unsupported (111) nanosheet comprising 5 cationic layers of orthorhombic Pbcn-ZrO2, indices w.r.t. 5.0×5.6×5.2 Å cell, O swapped for 2 F on both sides, 2× per side per 48 Å² | PBEsol on r2SCAN+rVV10 geometries (remark: not checked against measurements) | energy of the parent bulk crystal relative to the bulk monoclinic (P21/c) phase: 159.5 meV per cation
free-standing (101) slab of polar orthorhombic (Pca21) HfO2 with 3 cation layers, polar c axis, bare surfaces, positive and negative faces defined by the polarization before relaxation | one-shot HSE06 on r2SCAN+rVV10 orbitals and geometries (remark: not checked against measurements) | energy of the parent bulk crystal relative to the bulk monoclinic (P21/c) phase: 71.9 meV per cation
a free-standing (111) film of 5 cation layers cut from non-polar orthorhombic (Pbcn) Hf0.5Zr0.5O2, indexed on a 4.9 × 5.7 × 5.2 Å cell, Hf and Zr in alternate planes, bare | PBEsol on r2SCAN+rVV10 geometries (remark: not checked against measurements) | energy of the parent bulk crystal relative to the bulk monoclinic (P21/c) phase: 146.2 meV per cation